With SCAN, we obtain for CrV2WN4 [P3m1] (P3m1 order with 14% unlike pairs) a density of states within about 0.4 eV of the Fermi level of 0.519 states/eV per atom. With TPSSh, we obtain for rhombohedral Au3 Bi2 K1 Rb2 [No. 166] (+1.5% shear strain between [0001] and [11-20]) a calculated smallest direct gap of 1.603 eV. With mBEEF, we obtain for TlInCl6 [C2] (-3.6% biaxial strain in the (001) plane) (remark: doubtful) a hole mass (harmonic mean over directions) of 2.898 m_e. With HSE06+D3, we obtain for rhombohedral Ge1 In1 Te3 [No. 148] (-1.5% biaxial strain in the (0001) plane) a calculated smallest direct gap of 1.202 eV, an energy relative to the unstrained cell of 4.815 meV/atom and a mean in-plane stress, positive in tension of -1.534 GPa. With PBEsol+DMFT, we obtain for tetragonal Co1 Ge2 Ni2 Ti1 [No. 99] a calculated band gap of 0.0 eV. With DFT-PBEsol, we obtain for tetragonal Cu5 Ta1 [No. 123] a formation energy of 0.1 eV per atom. Calculations on hexagonal In2 Ir1 Mg4 Ni1 [No. 187] (on the lattice of Mg4IrPtIn2) with DFT (r2SCAN) yield a bulk modulus of 72 GPa. With hybrid DFT (HSE06), we obtain for TaRh2Al [P4/mmm] an elastic constant C13 of 169.6 GPa, an elastic constant C33 of 393.0 GPa, an elastic constant C44 of 132.3 GPa, a Poisson's ratio (Hill average) of 0.290, a longitudinal speed of sound in a polycrystal of 5.780 km/s and a transverse speed of sound in a polycrystal of 3.144 km/s.